First-principles data

Crystal; Space group; System; Theory; Remark; Result
Fe4Ir; I4/m, no. 87; -; PBEsol; -; minimum optical phonon frequency ω_min at the Γ point (imaginary modes negative) 166.8 1/cm
CrW3Si8; C222, no. 21; -; r2SCAN; -; volume 13.0 Å^3/atom
WSTe; R3m, no. 160; -; HSE06+D3(BJ); -; calculated min. direct gap 1.983 eV
Ti5Co; P4/mmm, no. 123; -; PET-OMat-S (machine-learned potential); -; ΔEf -0.12 eV per atom
HfRuI6; P-31m; -0.75% biaxial strain in the (0001) plane; LDA; without LO-TO splitting; highest phonon wavenumber at q = 0 (without LO–TO splitting) 215 1/cm
ordered Sn0.25Si0.75O2; P2/m, no. 10; -; r2SCAN; -; volume 8.8 Å^3/atom
Na4CaSb2; R-3m, no. 166; -; r²SCAN+rVV10; -; calculated min. direct gap 1.370 eV
Ti2CoAl8; P4/mmm, no. 123; -; r2SCAN; -; "crystallographic density Dx 3.673 g/cm^3; nearest-neighbor distance averaged over all atoms 2.612 Å; cell parameter a 4.007 Å; cell parameter along the c axis 10.43 Å; average Ti-site bond length (12 nearest neighbors) 2.812 Å"
monoclinic InVO4; C2/m, no. 12; -; HSE03; -; calculated VBM–CBM gap 4.26 eV
orthorhombic OsB2; Pmmn; +2% biaxial strain in the (001) plane; rMS-RPBEl; -; "near-Fermi-level density of states (DOS, window half-width ≈ 0.2 eV) 0.207 states/eV per atom; strain energy Es 14.76 meV atom⁻¹; mean in-plane stress σ∥ (positive = tensile) 12.46 GPa"
NaIrS2; R3m; -; GW (G₀W₀@r²SCAN); -; calculated VBM–CBM gap 1.77 eV
CuGeAs2; I-42d; -; rVV10; -; near-Fermi-level density of states (DOS, window half-width ≈ 0.4 eV) 0.434 states/eV per atom
ordered In0.6Al0.4P; Imm2, no. 44; -; LDA; doubtful: it includes the strain energy of another functional's geometry; ΔEf -0.38 eV per atom
TiVSi2; Immm, no. 71; -; RPA@r²SCAN; doubtful: it includes the strain energy of another functional's geometry; ΔEf -0.34 eV per atom
Mn2Fe2PdPt; P2/m; on the lattice of Mn2Fe2PdNi; PBEsol; doubtful; net magnetization 0.10 Bohr magnetons per atom
TiIrZnAl; F-43m, no. 216; -; PBEsol; without LO-TO splitting; highest phonon wavenumber at q = 0 (without LO–TO splitting) 296 1/cm